Calculated properties

| crystal | space group | system | functional | remark | result |
|---|---|---|---|---|---|
| Sn$_2$CdMg$_3$O$_8$ | Imm2 | neutral $\mathrm{Cd_{Mg}}$ defect (6-fold site), 28-atom cell | B3PW91 | - | calculated largest gap near E$_F$ 3.225 eV; calculated energy separation between the highest filled and lowest empty states 3.225 eV |
| Pt$_5$Fe$_4$ | I4/mmm | neutral $\mathrm{V_{Fe}}$ defect, 27-atom cell, Pt-rich | MACE-MPA-0 (machine-learned potential) | - | ΔE$_f$ 1.2 eV |
| CdZn$_2$PbSSe$_3$ | Pmm2 | - | r2SCAN | - | conduction-band effective mass 0.52 m_0 |
| TiHf$_2$Ge$_2$ (101) surface | P4/mbm | 9.8 Å film | HSE06 | - | WF 3.8 eV |
| NiCuLaGe$_2$ (100) surface | P4/nmm | 6.3 Å film | PBEsol | - | D(E) averaged from about 0.2 eV below to about 0.2 eV above E$_F$ 0.777 states/eV per atom |
| MgRaSbH | P3m1 | - | HSE06 | - | average volume per atom 27 Å³/atom |
| LaFe | R-3m | (11-20) surface, 7.9 Å film | HSE06 | - | calculated bandgap 0.0 eV |
| ZnVHf$_2$ (110) surface | P4/mmm | 20.8 Å film | HSE06 | - | magnetization M 0.6 μB/atom |
| ThNa$_2$As$_2$ | P$\bar{3}$m1 | - | r2SCAN+SOC | doubtful: it includes the strain energy of another functional's geometry | E$_f$ -1.1 eV per atom |
| Y4Al3GaO12 | P-1 | - | PBEsol | - | m$_h$* (harmonic average over directions) 1.103 m_0; YGaO$_3$–YAlO$_3$ mixing energy (Pnma endmembers as reference) 4.578 meV per atom |
| CoBaF$_6$ | R$\bar{3}$m | - | r2SCAN+rVV10 | - | max. atomic spin moment m$_s$ 3.474 Bohr magnetons |
| AlAgZr (100) surface | Cmcm | 9.3 Å film | HSE06 | - | calculated bandgap 0.0 eV |
| Ir$_2$MnHf$_3$ | P4/mmm | - | PBEsol | - | E$_f$ -0.7 eV per atom |
| AgPd$_4$ (001) surface | Immm | 20.8 Å film | rVV10 | - | D(E) averaged from about 0.2 eV below to about 0.2 eV above E$_F$ 1.778 states/eV per atom |
| GaIrTiMg | F$\bar{4}$3m | - | GAM | - | conduction-band effective mass 1.03 m_0 |
| AgPd$_3$Hf$_2$ | P4mm | - | LDA | - | D(E) averaged from about 0.4 eV below to about 0.4 eV above E$_F$ 0.414 states/eV per atom |
| TiTaNb3 | C2/m | - | MACE-MPA-0 (machine-learned potential) | - | average volume per atom 18 Å³/atom |
| OsRu$_3$P$_2$O$_{10}$ | C2/m | - | MACE-MPA-0 (machine-learned potential) | - | E$_f$ -1.3 eV per atom |
| Cd$_2$MgSeTe$_2$ | C2 | neutral $\mathrm{Li_{i}}$ defect, 24-atom cell, from the pure elements | r2SCAN | - | ΔE$_f$ -0.1 eV |
| In$_2$Zr$_9$Sc | P4/mmm | neutral $\mathrm{Zr_{In}}$ defect, 24-atom cell, from the pure elements | LDA | doubtful: it includes the strain energy of another functional's geometry | ΔE$_f$ 1.6 eV |
| TiNb2Al2 | P4/mbm | Mn substituting for Ti, 1 in 6 | HISS | doubtful | total spin magnetic moment of the cell 2.505 Bohr magnetons |
| Fe2Al3Si | Fd-3m | Co substituting for Si, 1 in 4 | PET-OMat-S (machine-learned potential) | - | ΔE$_{sub}$ 1.0 eV |
| Zr$_2$Ti$_2$Se$_7$Te | Pm | - | HSE06 | doubtful: it includes the strain energy of another functional's geometry | E$_f$ -1.3 eV per atom |
| SnPb$_2$SSe$_2$ | P$\bar{3}$m1 | - | MACE-MPA-0 (machine-learned potential) | - | Hill-averaged shear modulus G$_H$ 21.23 GPa; VRH-averaged elastic modulus E 55.23 GPa; elastic stiffness c11 73.10 GPa; elastic stiffness c12 27.51 GPa; elastic stiffness c13 37.81 GPa; elastic stiffness c33 63.10 GPa |
| PbMg$_2$S$_3$ (11$\bar{2}$0) surface | P$\bar{3}$m1 | 3.8 Å film | r2SCAN+D3(BJ) | - | E$_{vac}$ − E$_{CBM}$ 2.8 eV |
| Ca6NiSb2 | P-62m | As substituting for Sb, 1 in 12 | HSE06 | - | ΔE$_{sub}$ -0.1 eV |
| AlNaSe$_2$ (010) surface | C2/c | 8.8 Å film | r2SCAN | - | calculated smallest direct gap 3.486 eV |
| SnFBr | P2$_1$/m | isolated sheet, 1 layer | rVV10 | doubtful: the cells may differ in a second way, such as a distortion that only some of them made, so their differences needn't come from the stated change | valence band maximum below the vacuum level 5.7 eV |
| AgPbSeF | P4/nmm | neutral Se vacancy, 32-atom cell | HISS | - | calculated largest gap near E$_F$ 1.294 eV; calculated energy separation between the highest filled and lowest empty states 1.294 eV |
| Cr5Ge3C | P63/mcm | - | MACE-MPA-0 (machine-learned potential) | - | B$_0$ 150 GPa |
| TiCa$_4$N$_4$ | P$\bar{1}$ | $\mathrm{Bi_{Ti}}$ defect, 1 in 4 | r2SCAN | - | total spin magnetic moment of the cell 1 Bohr magnetons; max. atomic spin moment m$_s$ 0.386 Bohr magnetons |
| MoSc$_5$N$_6$ | C2/m | $\mathrm{O_{N}}$ defect (site 2 of 2), 1 in 18 | PBEsol | - | D(E) averaged from about 0.4 eV below to about 0.4 eV above E$_F$ 0.356 states/eV per atom |